Computed values

Formula; Symmetry; Method; ΔEf [eV atom⁻¹]
CsSb(BO3)2; R-3; HSE06; -2.09
NaHg2O2I; P6222; r²SCAN; -0.82